Q: What does r2SCAN+rVV10//rev-vdW-DF2 give for MoO2I2 adsorbed on Mo(110) already carrying 23.2 B adatoms per square nanometre (1.12 nm² surface supercell) (remark: the same calculation in rev-vdW-DF2 missed its lab check on clean surfaces; it may split as it lands; it binds differently on the clean surface)?
A: The adsorption energy penalty vs. the clean surface (positive = weaker binding) is 5.27 eV.

Task: estimate the optB88-vdW//rev-vdW-DF2 result for Ru(acac)3 on Ru(0001) with 15.7 preadsorbed Si atoms per nm² (1.59 nm² cell, acac: acetylacetonate) (remark: the same calculation in rev-vdW-DF2 missed its lab check on clean surfaces; the search may have missed a lower arrangement of the layer; it binds differently on the clean surface).
Answer: adsorption energy penalty vs. the clean surface (positive = weaker binding) 1.84 eV

Q: What does optB88-vdW//rev-vdW-DF2 give for RhCl(PF3)2 adsorbed on Rh(111) precovered with 6.4 Cl per nm² (1.57 nm² cell) (remark: the same calculation in rev-vdW-DF2 missed its lab check on clean surfaces; it may split as it lands)?
A: The adsorption energy penalty vs. the clean surface (positive = weaker binding) is 1.25 eV.

Q: What does rev-vdW-DF2 give for Zn(C2H5)2 adsorbed on Ir(111) already carrying 15.5 Zn adatoms per square nanometre (1.03 nm² surface supercell) (remark: this method missed its lab check on clean surfaces; an adsorbed state may be short-lived; it may split as it lands)?
A: The adsorption energy penalty vs. the clean surface (positive = weaker binding) is 1.41 eV.